Within GGA-PBEsol, TiSi2C2Sn (P3m1, No. 156) is found to have a formation energy of 0.34 eV per atom.
Within GGA-PBE, β-cristobalite silicon(IV) oxide (I-42d, No. 122) (+1% isotropic strain within the (001) plane) is found to have a lattice constant a of 5.092 Å, a lattice constant c of 7.357 Å, a density of 2.092 g/cm³, a mean distance to the nearest neighbour of 1.625 Å, a shortest distance from Si to its first shell of neighbours of 1.625 Å and a longest distance from Si to its first shell of neighbours of 1.625 Å. In the lab, unstrained SiO2 (amorphous, fused quartz glass) shows a density of 2.2 g/cm³ (293 K). In the lab, unstrained SiO2 (β-cristobalite, I-42d) shows a = 5.07, c = 7.17 Å.
Within PBE+D3(BJ), VScAs2Br2 (Pm, No. 6) is found to have a shortest distance from Sc to its first shell of neighbours of 2.669 Å and a longest distance from Sc to its first shell of neighbours of 2.701 Å.
bismuth(III) chloride (Pm-3m, No. 221) (+2% (001) biaxial strain, out-of-plane dimension fixed) was studied in GGA-PBEsol, where its energy relative to the unstrained cell equals 8.992 meV/atom and its mean in-plane stress, positive in tension equals 1.767 GPa.
CaBa2TeO6 (I4/m, No. 87) was studied in GGA-PBE, where its density equals 5.840 g/cm³, its mean distance to the nearest neighbour equals 2.175 Å, its lattice constant a equals 5.997 Å, its lattice constant c equals 8.513 Å and its mean distance from the Te site to its 6 nearest neighbours equals 1.957 Å. Measurements on CaBa2TeO6 (perovskite-type, Fm-3m) find a density of 6.04 g/cm³ (X-ray density).
Within mBJ, Au2P3 (C2/m, No. 12) (+1.5% uniaxial strain parallel to [001]) (remark: doubtful: so small a gap may close between the k-points) is found to have a calculated band gap of 0.02 eV.
Within PBE+U, NiMg2Cs3F9 (P6_3/mmc, No. 194) is found to have a lattice constant a of 6.128 Å and a lattice constant c of 14.66 Å.
TaNb3C4 (R-3m) was studied in r²SCAN, where its density of states within about 0.2 eV of the Fermi level equals 0.350 states/eV per atom.
Within GGA-PBE, β-germanium(II) telluride is found to have a calculated smallest direct gap of 0.152 eV.
Al2Ir (P4/mmm, No. 123) (+1.5% uniaxial strain parallel to [110]) was studied in GGA-PBEsol, where its mean transverse strain equals -0.530 %.
SnSi7C8 (Pm, No. 6) (under +4.5% shear between [010] and [100]) was studied in HSE06@PBE, where its calculated smallest direct gap equals 2.500 eV.
Within r²SCAN, AgYSe2 (P3m1) (remark: doubtful) is found to have a mean electron effective mass of 0.91 electron masses.
Within LDA, VTa3 (P2/m, No. 10) (+0.8% isotropic strain within the (001) plane) is found to have a density of states within about 0.2 eV of the Fermi level of 1.476 states/eV per atom.
Within revTPSS, hafnium(III) nitride (Fm-3m, No. 225) (at the lattice parameters of TiN) is found to have a density of states within about 0.2 eV of the Fermi level of 0.242 states/eV per atom and a mean Fermi velocity of 12.88 10⁵ m/s.
Within GGA-PBE, GaAlN2 (Pmn21) is found to have a volume of 11.2 Å³ per atom.
Within GGA-PBE, trizinc diarsenide (Ia-3, No. 206) (-2% isotropic strain within the (001) plane) is found to have a density of 5.521 g/cm³, a mean distance to the nearest neighbour of 2.475 Å, a shortest distance from As to its first shell of neighbours of 2.462 Å, a longest distance from As to its first shell of neighbours of 2.564 Å and a strain normal to the (001) plane of 2.166 %. When unstrained Zn3As2 (tetragonal) is measured, the density is 5.528 g/cm³.